With DFT (PBEsol), we obtain for F interstitial at the asymmetric Σ75 (3 -4 0)/(2 -11 10) grain boundary in fcc Cu (misorientation 52.2°) (position 3 in the MLIP stability order of 62 sites (most stable = 1), coverage of 1.04 solute atoms per nm²) (remark: not checked against measurements; may depend on the cell's size) a solute segregation energy with respect to the most stable solute site in bulk Cu (negative for attraction) of -1.07 eV.